transition-state theory on ωB97M-V//r2SCAN+rVV10 run on amorphous SiO2 with 4.1 OH per nm², reaction O-H* + Hf(MeCp)2Me2 → O-Hf(MeCp)Me2* + MeCpH (Hf(MeCp)2Me2 = dimethylbis(methylcyclopentadienyl)hafnium), 1.45 nm² cell, gas at 10 Pa (remark: r2SCAN+rVV10 missed its lab check on sticking probabilities; one patch of a glass that a learned potential made; the saddle may be that of another motion; the slab has a lower form; with estimated vibrations) finished: log10 of the net rate per site in s⁻¹ at 150 °C, ignoring competing reactions = -5.4, log10 of the net rate per site in s⁻¹ at 250 °C, ignoring competing reactions = -4.8, log10 of the net rate per site in s⁻¹ at 350 °C, ignoring competing reactions = -4.4, log10 of the net rate per site in s⁻¹ at 450 °C, ignoring competing reactions = -4.1